First-principles data

strontium iridium silicide SrIr2Si2 (space group I4/mmm, #139) / PET-OMAD-S (machine-learned potential) (remark: without LO-TO splitting) / highest zone-center phonon frequency 395 cm-1
L12 Ag3In / BEEF-vdW (remark: without LO-TO splitting) / highest zone-center phonon frequency 134 cm-1